Ga6Al4P8SbAs [Pm, No. 6] by GGA-PBEsol -> mean As–neighbor distance (4 nearest neighbors) 2.419 Å, mean Sb–neighbor distance (4 nearest neighbors) 2.545 Å
Ca3Mg2In2 intermetallic, slab model of the (001) surface, about 10 Å thick, orientation given in the ordered crystal's axes, with strontium in place of the outermost calcium by HSE -> work function Φ 2.28 eV
ZrBrCl [R3m, No. 160], atomically thin sheet, 2-layer slab by DFT-LDA -> theoretical smallest direct gap 1.205 eV
TaCo4Cu intermetallic [F-43m, No. 216], neutral Cu antisite on the Co site, simulation box of 24 atoms by HISS (remark: doubtful: the run may have ended in a false, metastable or unconverged electronic or spin state) -> mean density of states in a window of roughly ±0.4 eV centred on EF 0.310 states/eV per atom, spin polarization around the Fermi energy 4.11 %, net spin magnetic moment per cell 23.24 μB, largest single-site spin moment (m_max) 1.976 μB